First-principles data

According to PBEsol ΔSCF on r2SCAN+rVV10 geometries, an F atom (bonded to Cl, and to Hf of the surface; F-Cl 1.93 Å, F-surface Hf 2.20 Å) of intact adsorbed ClF3 on bare (-111) surface of monoclinic HfO₂ (coverage 0.76 × 10¹⁴ cm⁻²) (remark: its lab check passed, but had no case like this; at best metastable, as a reacted form is lower; less sure, as electrons probably drifted into a level that the hole pulls down) has a core-level F 1s binding energy (from the vacuum level of the adsorbate-free surface, calibrated to one measured line) of 689.99 eV.